First-principles data

formula	space group	case	method	remark	result
Hg<sub>3</sub>Cd<sub>3</sub>S<sub>3</sub>TeSe<sub>2</sub>	P31m	-	PET-OMAD-S (machine-learned potential)	-	polycrystalline shear wave velocity 1.440 km s⁻¹; θ<sub>D</sub> from the mean sound velocity 160.1 K
Ti6CN5	P2/m	-	TPSS	doubtful: it includes the strain energy of another functional's geometry	E<sub>f</sub> -1.7 eV/atom
PtNiGeSi	Pmn21	(100) surface, 7.0 Å film	PW91	doubtful: it includes the strain energy of another functional's geometry	E<sub>surf</sub> 1.3 J m-2
WSTe	P6<sub>3</sub>mc	two-dimensional (2D) nanosheet, 2-layer	WC	doubtful	EA 3.1 eV
NbTe<sub>4</sub>(110)	P4/mcc	d<sub>slab</sub> = 13.8 Å	PBE	doubtful: it includes the strain energy of another functional's geometry	E<sub>surf</sub> 0.3 J m-2
RhIrO4	Cmmm	(100) surface, 6.4 Å film	PBE	-	average DOS within approximately ±0.2 eV of the Fermi level 0.888 states/eV per atom
NbTa<sub>2</sub>C<sub>3</sub>(010)	Immm	d<sub>slab</sub> = 6.7 Å	PET-OMAD-S (machine-learned potential)	-	E<sub>surf</sub> 1.6 J m-2
K<sub>3</sub>P	P6<sub>3</sub>/mmc	neutral missing K atom (11-fold site), calculated in a cell of 24 atoms	LDA	-	calculated largest E<sub>g</sub> near the Fermi energy 0.335 eV; calculated gap between the highest occupied and lowest unoccupied levels 0.000 eV
Heusler Co2MnGa	Fm-3m	Cd substituting for Ga, 1 in 8	PBE	doubtful	ΔE<sub>sub</sub> 2.3 eV
HgBa	Pm-3m	neutral missing Hg atom, calculated in a cell of 32 atoms	PBEsol	-	average DOS within approximately ±0.4 eV of the Fermi level 0.784 states/eV per atom
SnGe<sub>7</sub>C<sub>4</sub>	Cm	P at the Ge position (site 1 of 7), 1 out of 21	GFN1-xTB (tight binding)	-	average DOS within approximately ±0.4 eV of the Fermi level 0.176 states/eV per atom
InAl5N6	Cm	neutral N vacancy (site 6 of 6), 36-atom cell, from the pure elements	PET-OMat-S+D3(BJ) (machine-learned potential)	-	formation energy E<sub>f</sub> 3.5 eV